DFT results

With r2SCAN, we obtain for a neutral Ge-on-Mn antisite (site 3 of 3) in La2Mn3ZnGe4 [P-4m2] (30-atom cell, from the pure elements) (remark: doubtful) an E_form of 1.7 eV.